Calculated properties

GGA-PBEsol gives rock-salt MgSe in Fm-3m (remark: without LO-TO splitting) a maximum zone-center phonon frequency (no LO-TO splitting) of 190 cm⁻¹.